Computed values

CoPtNi$_3$Al$_3$ [Amm2] (+1.5% biaxial strain in the (010) plane) was studied in r2SCAN meta-GGA, where its lattice constant a equals 2.826 Å, its b-axis lattice constant equals 8.144 Å, its lattice constant c equals 8.483 Å, its mass density equals 8.692 g/cm³, its mean distance to the closest neighbouring atom equals 2.469 Å and its minimum first-shell coordination distance d$_{min}$ of Al equals 2.429 Å.